Calculated properties

ordered Mg0.2Zn0.8O [R3m, rhombohedral], substitutional Ga impurity at the Zn site (site 3 of 4), 1/12 substitution by GGA-PBE => cell parameter a 3.276 angstrom, lattice constant c 39.98 angstrom, average bond length at the dopant site (4 nearest neighbors) 1.910 angstrom, relative change in mean atomic volume 0.766 %
Ni3Fe [Pmmn], (100) surface, 6.1 Å film by GGA-PBE => surface energy 2.00 J m⁻²
SrFe2As2 [I4/mmm], neutral Sr vacancy, 25-atom cell, from the pure elements by GGA-PBE (remark: doubtful: the cells may be in different spin or electronic states, so their differences needn't come from the stated change) => E_form 2.68 eV
Y3InO6 [Pc, monoclinic] by r²SCAN => density ρ 5.824 g/cc, average nearest-neighbor distance 2.201 angstrom, cell parameter a 5.681 angstrom, cell length b 5.831 angstrom, lattice constant c 9.983 angstrom, lattice parameter β (conventional cell) 124.6 degrees
wurtzite indium antimonide(10-10) surface, 15.7 Å thick film by HSE => E_vac − E_CBM 3.71 eV [experiment: InSb (F-43m): electron affinity 4.72 eV]
Si3Ge2Sn [P3m1], As substituting for Ge (site 4 of 4), 1 in 12 by GGA-PBE (remark: doubtful: it includes the strain energy of another functional's geometry) => substitution energy 0.50 eV
palladium ditelluride [Pa-3, cubic], substitutional Pt impurity at the Pd site, 1/8 substitution by GGA-PBEsol => substitution energy 0.08 eV
boron arsenide [P-6m2, hexagonal], free-standing 2D crystal, number of layers: 3 by rev-vdW-DF2 => average nearest-neighbor distance 1.946 angstrom, thickness between the outermost atoms 7.538 angstrom, average interlayer spacing 3.757 angstrom